Simulation summary

ordered Hf0.25Zr0.75O2 (I-42m), +2.25% equibiaxial strain in (001)
functional: GGA-PBE
total energy per atom referenced to zero strain: 18.25 meV per atom
half-trace of the in-plane stress tensor (compression negative): 11.15 GPa

ordered Sn0.1Si0.4Ge0.5 (R3m), ε_biax = -3% in the (0001) plane, all other strains zero
functional: MACE-MPA-0 (machine-learned potential)
total energy per atom referenced to zero strain: 23.06 meV per atom
half-trace of the in-plane stress tensor (compression negative): -5.747 GPa

tetragonal GeO2, -1% equibiaxial strain in (001)
functional: PET-MAD-S 1.6 (machine-learned potential)
total energy per atom referenced to zero strain: 2.309 meV per atom
half-trace of the in-plane stress tensor (compression negative): -4.062 GPa

ordered GaTe0.5Se0.5, 2D slab, under an in-plane biaxial strain of +0.5%
functional: GGA-PBE
total energy per atom referenced to zero strain: 0.264 meV per atom
mean in-plane 2D stress (positive = tensile): 0.366 N/m

ordered HgSe0.4Te0.6 (C2), -1.5% equibiaxial strain in (001)
functional: Stillinger-Weber (force field)
total energy per atom referenced to zero strain: 2.759 meV per atom
half-trace of the in-plane stress tensor (compression negative): -0.937 GPa

ordered Sn0.5Si0.5O2 (Cmmm), -0.5% equibiaxial strain in (001)
functional: PW91
total energy per atom referenced to zero strain: 0.646 meV per atom
half-trace of the in-plane stress tensor (compression negative): -1.976 GPa

In2CrO6 (P-31m), +1.5% [0001] uniaxial strain
functional: MACE-MPA-0+D3(BJ) (machine-learned potential)
total energy per atom referenced to zero strain: 1.204 meV per atom
axial stress under uniaxial loading (tensile positive): 2.194 GPa

RbNaHI (P4mm), +1% [001] uniaxial strain
functional: GGA-PBE
total energy per atom referenced to zero strain: 0.221 meV per atom
axial stress under uniaxial loading (tensile positive): 0.222 GPa

ordered Ge0.75Si0.25O2 (P2/m), +1.6% [001] uniaxial strain
functional: GGA-PBE
total energy per atom referenced to zero strain: 1.266 meV per atom
axial stress under uniaxial loading (tensile positive): 3.150 GPa

TaSi2C3 (P3m1), -1.5% [0001] uniaxial strain
functional: PET-OMAD-S (machine-learned potential)
total energy per atom referenced to zero strain: 2.981 meV per atom
axial stress under uniaxial loading (tensile positive): -5.510 GPa

lonsdaleite (C), -4.5% equibiaxial strain in (10-10)
functional: PET-OMat-S (machine-learned potential)
total energy per atom referenced to zero strain: 97.25 meV per atom
half-trace of the in-plane stress tensor (compression negative): -65.79 GPa

BaSr2Ti3O9 (P-3m1), ε_biax = +1% in the (0001) plane, all other strains zero
functional: r²SCAN
total energy per atom referenced to zero strain: 2.993 meV per atom
half-trace of the in-plane stress tensor (compression negative): 4.312 GPa

InN, +1% equibiaxial strain in (11-20)
functional: SevenNet-l3i5+D3(BJ) (machine-learned potential)
total energy per atom referenced to zero strain: 2.048 meV per atom
half-trace of the in-plane stress tensor (compression negative): 2.082 GPa

GeSi2N4 (Cc), -2.25% equibiaxial strain in (001)
functional: GFN1-xTB (tight binding)
total energy per atom referenced to zero strain: 12.38 meV per atom
half-trace of the in-plane stress tensor (compression negative): -8.291 GPa

Hf3VSe8, sheet, +0.8% biaxial strain in its plane
functional: PET-OMAD-S (machine-learned potential)
total energy per atom referenced to zero strain: 1.035 meV per atom
mean in-plane 2D stress (positive = tensile): 0.548 N/m

Ti2Co2NiSi4 (P3m1), ε_biax = +1.5% in the (11-20) plane, all other strains zero
functional: MACE-MPA-0 (machine-learned potential)
total energy per atom referenced to zero strain: 6.396 meV per atom
half-trace of the in-plane stress tensor (compression negative): 4.725 GPa

PbO, sheet, +0.75% biaxial strain in its plane
functional: r²SCAN+rVV10+SOC
total energy per atom referenced to zero strain: 0.886 meV per atom
mean in-plane 2D stress (positive = tensile): 0.485 N/m

ordered In1.5Ga0.5S3 (R3), -3% equibiaxial strain in (0001)
functional: MACE-MPA-0 (machine-learned potential)
total energy per atom referenced to zero strain: 19.28 meV per atom
half-trace of the in-plane stress tensor (compression negative): -4.900 GPa

RhPtAl2 (P4/mmm), -0.75% equibiaxial strain in (001)
functional: PET-MAD-S 1.6 (machine-learned potential)
total energy per atom referenced to zero strain: 0.937 meV per atom
half-trace of the in-plane stress tensor (compression negative): -1.330 GPa

AgCuIn4 (I422), ε_biax = -3% in the (110) plane, all other strains zero
functional: SevenNet-l3i5 (machine-learned potential)
total energy per atom referenced to zero strain: 14.90 meV per atom
half-trace of the in-plane stress tensor (compression negative): -3.990 GPa

ordered AlAs0.5Sb0.5 (P3m1), +4.5% [1-100] uniaxial strain
functional: PET-OMat-S (machine-learned potential)
total energy per atom referenced to zero strain: 14.00 meV per atom
axial stress under uniaxial loading (tensile positive): 3.655 GPa

ordered LiTa0.5Nb0.5O3 (R-3), -4.5% equibiaxial strain in (0001)
functional: MACE-MPA-0 (machine-learned potential)
total energy per atom referenced to zero strain: 37.99 meV per atom
half-trace of the in-plane stress tensor (compression negative): -13.03 GPa

KLiSe (P4/nmm), -0.8% uniaxial strain along [100]
functional: GGA-PBE
total energy per atom referenced to zero strain: 0.134 meV per atom
axial stress under uniaxial loading (tensile positive): -0.335 GPa

Ge2BiGaTe5 (P3m1), ε_biax = -4.5% in the (0001) plane, all other strains zero
functional: LDA
total energy per atom referenced to zero strain: 37.74 meV per atom
half-trace of the in-plane stress tensor (compression negative): -5.679 GPa

B1 CeTe, +0.75% equibiaxial strain in (001)
functional: CHGNet 0.3.0 (machine-learned potential)
total energy per atom referenced to zero strain: 1.340 meV per atom
half-trace of the in-plane stress tensor (compression negative): 0.890 GPa

monoclinic Li2ZrO3 (C2/c), -3% equibiaxial strain in (001)
functional: MACE-MPA-0+D3(BJ) (machine-learned potential)
total energy per atom referenced to zero strain: 14.69 meV per atom
half-trace of the in-plane stress tensor (compression negative): -8.279 GPa

AuCuSb (Pmm2), -1.5% equibiaxial strain in (001)
functional: PET-OMAD-S (machine-learned potential)
total energy per atom referenced to zero strain: 1.042 meV per atom
half-trace of the in-plane stress tensor (compression negative): -0.474 GPa

YScN2 (P4/mmm), +1.6% [110] uniaxial strain
functional: WC
total energy per atom referenced to zero strain: 3.148 meV per atom
axial stress under uniaxial loading (tensile positive): 4.898 GPa

ordered Zr0.25Ti0.75Si2 (C222), +1% equibiaxial strain in (001)
functional: PET-OMAD-S (machine-learned potential)
total energy per atom referenced to zero strain: 2.981 meV per atom
half-trace of the in-plane stress tensor (compression negative): 3.229 GPa

ordered Hg0.5Zn0.5Se (P3m1), +1.2% [1-100] uniaxial strain
functional: PET-OMat-S (machine-learned potential)
total energy per atom referenced to zero strain: 0.619 meV per atom
axial stress under uniaxial loading (tensile positive): 0.608 GPa

PtS2 (P-3m1), +2% biaxial strain in the (0001) plane, other dimensions held
functional: r²SCAN+rVV10
remark: doubtful: it relaxed to a cell whose proportions differ from the given one's by over 8%
total energy per atom referenced to zero strain: 12.15 meV per atom
half-trace of the in-plane stress tensor (compression negative): 5.126 GPa

InGaP2 (P3m1), +3% shear strain between [11-20] and [1-100]
functional: GGA-PBEsol
total energy per atom referenced to zero strain: 2.496 meV per atom
shear stress τ: 1.175 GPa